{"compound": "RhRaLiF6", "space_group": "P312, no. 149", "method": "HSE06 hybrid DFT", "calculated band gap [eV]": 4.58}
{"compound": "LuCmTe3", "space_group": "Cmcm, no. 63", "method": "r2SCAN+rVV10", "calculated band gap [eV]": 0.28}
{"compound": "TiCrCeO6", "space_group": "P4_2nm, no. 102", "method": "HSE06 hybrid DFT", "calculated band gap [eV]": 1.70}
{"compound": "PdKPS4", "space_group": "P4_2/mnm, no. 136", "method": "HSE06 hybrid DFT", "calculated band gap [eV]": 2.64}
{"compound": "Sr3In2N4", "space_group": "C2/c", "method": "HSE06 hybrid DFT", "calculated band gap [eV]": 1.76}
{"compound": "Ra2AmB2O6", "space_group": "C2/m, no. 12", "method": "HSE06 hybrid DFT", "calculated band gap [eV]": 0.75}
{"compound": "NbBa3LiO6", "space_group": "R-3c, no. 167", "method": "HSE06 hybrid DFT", "calculated band gap [eV]": 4.57}
{"compound": "CuSrSi3", "space_group": "I4mm, no. 107", "method": "r2SCAN meta-GGA", "calculated band gap [eV]": 0.00}
{"compound": "BiPdSb", "space_group": "P2_1/m, no. 11", "method": "HSE06 hybrid DFT", "calculated band gap [eV]": 0.00}
{"compound": "WZn2MgO6", "space_group": "R3, no. 146", "method": "r2SCAN meta-GGA", "calculated band gap [eV]": 3.04}
{"compound": "Rh5Sc3", "space_group": "Cmmm, no. 65", "method": "r2SCAN meta-GGA", "calculated band gap [eV]": 0.00}
{"compound": "Na2Ni3(PO4)2(OH)2", "space_group": "C2/m", "method": "HSE06 hybrid DFT", "calculated band gap [eV]": 5.33}
{"compound": "CsAgYBr6", "space_group": "C2", "method": "HSE06 hybrid DFT", "calculated band gap [eV]": 1.20}
{"compound": "Cs3Cr2Cl9", "space_group": "P63/mmc", "method": "HSE06 hybrid DFT", "calculated band gap [eV]": 4.09}
{"compound": "Al2AuIr2CoTi2", "space_group": "P-4m2, no. 115", "method": "r2SCAN meta-GGA", "calculated band gap [eV]": 0.00}
{"compound": "Bi2ZnCa2", "space_group": "Cmc2_1, no. 36", "method": "HSE06 hybrid DFT", "calculated band gap [eV]": 0.38}
{"compound": "RbNaZrO3", "space_group": "C2/c", "method": "HSE06 hybrid DFT", "calculated band gap [eV]": 5.35}
{"compound": "CrBiF6", "space_group": "R-3, no. 148", "method": "GW (G0W0 from r2SCAN)", "calculated band gap [eV]": 5.39}
{"compound": "GaSe (gallium selenide)", "space_group": "C2/m, no. 12", "method": "HSE06 hybrid DFT", "calculated band gap [eV]": 2.16, "lab value": "GaSe (phase not stated): band gap = 2.02 eV (298 K)"}
{"compound": "InKRb2Br6", "space_group": "P2_1/c, no. 14", "method": "r2SCAN+rVV10", "calculated band gap [eV]": 3.38}
{"compound": "CeLiBrCl4", "space_group": "C2/m, no. 12", "method": "r2SCAN+rVV10", "calculated band gap [eV]": 0.71}
{"compound": "YSnF7", "space_group": "P21", "method": "HSE06 hybrid DFT", "calculated band gap [eV]": 7.50}
{"compound": "C16H26O2S2", "space_group": "P-1, no. 2", "method": "HSE06 hybrid DFT", "calculated band gap [eV]": 4.64}
{"compound": "LaCeOs2P2O2", "space_group": "P4mm", "method": "HSE06 hybrid DFT", "calculated band gap [eV]": 0.00}